Computed values

We ran r2SCAN on a Bi-on-S substitution (Bi(S)) in tetragonal ordered Rb1.5K0.5S [No. 115] (1 in 8) and found that its length of lattice vector a is 5.521 Å, its lattice constant c is 7.843 Å, its average nearest-neighbor distance at the 8-coordinate dopant site is 3.607 Å and its relative change in mean atomic volume is 5.282 %.
We ran r2SCAN on trigonal Ta2W2Mo3P7 [No. 156] and found that its length of lattice vector a is 3.255 Å and its lattice constant c is 22.58 Å.
We ran r2SCAN on a S-on-As substitution (S(As)) in orthorhombic ordered InP0.75As0.25 [No. 25] (1 in 4) and found that its length of lattice vector a is 4.213 Å, its cell parameter along the b axis is 8.439 Å, its lattice constant c is 5.974 Å, its average nearest-neighbor distance at the 4-coordinate dopant site is 2.648 Å and its relative change in mean atomic volume is 0.523 %.
When Ta2CrCo [P4/mmm] is calculated with r2SCAN, the length of lattice vector a is 3.082 Å, the lattice constant c is 6.014 Å, the theoretical density is 13.75 g/cm³, the average nearest-neighbour interatomic distance is 2.645 Å and the average bond length from Ta to its 14 closest atoms is 2.823 Å.
We ran r2SCAN on a Br-on-At substitution (Br(At)) in rhombohedral Ca2SbAt [No. 166] (1 in 7) and found that its length of lattice vector a is 4.656 Å, its lattice constant c is 22.87 Å, its average nearest-neighbor distance at the 6-coordinate dopant site is 3.455 Å and its relative change in mean atomic volume is -1.507 %.
When In3AlNP3 [R3m] is calculated with r2SCAN, the length of lattice vector a is 3.938 Å and the lattice constant c is 77.67 Å.
We ran r2SCAN on a Na-on-Zr substitution (Na(Zr)) in tetragonal ZrS (zirconium monosulfide) [No. 129] (1 in 16) and found that its length of lattice vector a is 3.622 Å, its lattice constant c is 5.528 Å, its average nearest-neighbor distance at the 6-coordinate dopant site is 2.667 Å and its relative change in mean atomic volume is 0.754 %.
We ran r2SCAN on a Ni-on-Fe substitution (Ni(Fe)) in langasite-type Sr3Fe3Si2SbO14 (1 in 6) (remark: not the ground state) and found that its length of lattice vector a is 8.318 Å, its lattice constant c is 5.151 Å, its average nearest-neighbor distance at the 4-coordinate dopant site is 1.848 Å and its relative change in mean atomic volume is -0.422 %.
When rhombohedral CaBi2ZrO6 [No. 146] is calculated with HSE06, the length of lattice vector a is 5.942 Å and the lattice constant c is 15.08 Å.
We ran HSE06 on a H-on-O substitution (H(O)) (site 1 of 3) in α-lanthanum metaborate (1 in 36) and found that its length of lattice vector a is 9.992 Å, its cell parameter along the b axis is 8.169 Å, its lattice constant c is 6.593 Å, its average nearest-neighbor distance at the 2-coordinate dopant site is 1.711 Å and its relative change in mean atomic volume is 0.172 %.
When Sc3RhIn3Sn2 [P31m] is calculated with r2SCAN, the length of lattice vector a is 7.360 Å and the lattice constant c is 4.203 Å.
We ran r2SCAN on MgZn5SSe5 [Cm] and found that its length of lattice vector a is 17.45 Å, its cell parameter along the b axis is 4.001 Å and its lattice constant c is 8.024 Å.
When In substituting for Cd (site 2 of 4) in MgCd4S2Se3 [Cm] (1 in 12) is calculated with r2SCAN, the length of lattice vector a is 7.364 Å, the cell parameter along the b axis is 4.254 Å, the lattice constant c is 17.54 Å, the average nearest-neighbor distance at the 4-coordinate dopant site is 2.602 Å and the relative change in mean atomic volume is 1.178 %.
When orthorhombic FeCo6Ni2 [No. 71] is calculated with r2SCAN, the length of lattice vector a is 2.451 Å, the cell parameter along the b axis is 7.335 Å, the lattice constant c is 10.86 Å, the theoretical density is 8.958 g/cm³, the average nearest-neighbour interatomic distance is 2.429 Å and the minimum nearest-neighbour distance is 2.415 Å.
We ran r2SCAN+D3(BJ) on trigonal Bi5SbTe9 [No. 156] and found that its length of lattice vector a is 4.374 Å and its lattice constant c is 31.29 Å.
We ran PBEsol on rhombohedral AgCuF6 [No. 148] and found that its length of lattice vector a is 5.243 Å, its lattice constant c is 13.53 Å, its theoretical density is 4.414 g/cm³, its average nearest-neighbour interatomic distance is 1.900 Å and its minimum nearest-neighbour distance is 1.880 Å.
When a Sc-on-Zr substitution (Sc(Zr)) in hexagonal Hf3Zr3In [No. 176] (1 in 12) is calculated with r2SCAN, the length of lattice vector a is 8.428 Å, the lattice constant c is 5.144 Å, the average nearest-neighbor distance at the 12-coordinate dopant site is 3.193 Å and the relative change in mean atomic volume is 0.127 %.
When Sb4Te3 [R-3m] is calculated with r2SCAN, the length of lattice vector a is 4.321 Å and the lattice constant c is 43.09 Å. In the lab, it shows a = 4.26, c = 41.55 Å (laitakarite type).
We ran r2SCAN on half-Heusler YbPdBi and found that its length of lattice vector a is 6.703 Å. Measurements on it find a = 6.59 Å (MgAgAs type).
We ran r2SCAN on AuGa2 [Fm-3m] and found that its length of lattice vector a is 6.102 Å, its theoretical density is 9.835 g/cm³, its average nearest-neighbour interatomic distance is 2.642 Å and its minimum nearest-neighbour distance is 2.642 Å. In experiments on it, a = 6.07 Å (fluorite type (C1)).
We ran r2SCAN on Sb substituting for S in zinc-blende BeS [F-43m] (1 in 27) and found that its length of lattice vector a is 4.899 Å, its average nearest-neighbor distance at the 4-coordinate dopant site is 2.345 Å and its relative change in mean atomic volume is 1.885 %.
We ran r2SCAN+rVV10 on orthorhombic CoTeBr [No. 59] and found that its length of lattice vector a is 3.613 Å, its cell parameter along the b axis is 5.123 Å, its lattice constant c is 7.486 Å, its theoretical density is 6.385 g/cm³, its average nearest-neighbour interatomic distance is 2.452 Å and its average layer spacing d_avg is 7.486 Å.
When a Sn-on-Al substitution (Sn(Al)) (next to 2 As and 2 Sb) in orthorhombic ordered Ga0.25Al0.75As0.75Sb0.25 [No. 38] (1 in 12) is calculated with r2SCAN, the length of lattice vector a is 4.124 Å, the cell parameter along the b axis is 8.303 Å, the lattice constant c is 11.63 Å, the average nearest-neighbor distance at the 4-coordinate dopant site is 2.693 Å and the relative change in mean atomic volume is 1.776 %.
When a Nb-on-vanadium substitution (Nb(V)) in cubic V3Ni [No. 223] (1 in 24) is calculated with r2SCAN, the length of lattice vector a is 4.656 Å, the average nearest-neighbor distance at the 14-coordinate dopant site is 2.745 Å and the relative change in mean atomic volume is 1.335 %.